{"formula": "a-InGaZnO4 (cooling rate 3 K/ps)", "case": "In atom (neighbours O at 2.02, 2.07, 2.12, 2.22 and 2.25 Å; nearest metal Ga at 3.07 Å; 2.33 Å from the defect) at an O vacancy (charge +2; the missing O was bonded to 3 In and 1 Zn; nearest metals In at 2.2 Å, In at 2.3 Å, In at 2.6 Å, Zn at 2.7 Å and Ga at 3.1 Å)", "xc": "HSE06 ΔSCF on r2SCAN geometries", "remark": "not checked against measurements; a learned potential made the glass; without the cell's charged background, about 0.2 eV higher per unit of positive charge", "core-level In 3d binding-energy shift (relative to its element's mean in the defect-free film) [eV]": 0.30}